Computed values

Task: estimate the GAM result for Cd$_{6}$Zn$_{2}$S$_{2}$AsSe$_{5}$ (Pm) (two dopants in close proximity) (remark: doubtful: it includes the strain energy of another functional's geometry).
Answer: interaction energy of the pair (negative for attraction) -0.270 eV

Task: estimate the r2SCAN+D3(BJ) result for Ta$_{5}$CdSe$_{12}$ (P3) (two dopants in close proximity) (remark: doubtful: it includes the strain energy of another functional's geometry).
Answer: interaction energy of the pair (negative for attraction) -0.237 eV

Q: What does r2SCAN meta-GGA give for Ba$_{2}$Pd$_{4}$SbS$_{7}$ (P1) (intermediate pair) (remark: doubtful: the reference from which the result counts may be unsound)?
A: The interaction energy of the pair (negative for attraction) is -0.626 eV.

Task: estimate the DFT (PBEsol) result for rhombohedral In6ReSe7 (R3, no. 146) (small pair separation) (remark: doubtful: it includes the strain energy of another functional's geometry).
Answer: interaction energy of the pair (negative for attraction) -2.076 eV